Computed values

r²SCAN+rVV10 gives LaPTe [P21/m] a nearest neighbours (P–P) of 2.41 Å, a nearest neighbours (La–P) of 2.97 Å and a nearest neighbours (La–Te) of 3.20 Å.
r2SCAN gives YbGa$_4$ [No. 139] an electrons per atom (filled shells, Yb 5d) of 1.7, a band centre from the Fermi level (filled shells, Yb 5d) of -4.25 eV, an electrons per atom (filled shells, Yb 4f) of 13.8, a band centre from the Fermi level (filled shells, Yb 4f) of -0.46 eV, an electrons per atom (filled shells, Ga 4s) of 1.0 and a band centre from the Fermi level (filled shells, Ga 4s) of -7.06 eV.